Calculated properties

| Formula | Case | Theory | E_HOMO [eV] | Lowest unoccupied MO energy (orbital may be spatially diffuse) [eV] | Solvation free energy (continuum model) [kJ/mol] | Electric dipole moment with respect to the center of mass [D] |
|---|---|---|---|---|---|---|
| WO2(C3H2O4)(OH)(H2O)⁻ (aq) | distorted octahedral, singlet, ligand bound by 2 carboxyl O; ligand, in any protonation state: malonate | ωB97M-V/SMD//B3LYP-D4 with no outer waters | -10.164 | 0.663 | -288.2 | 6.87 |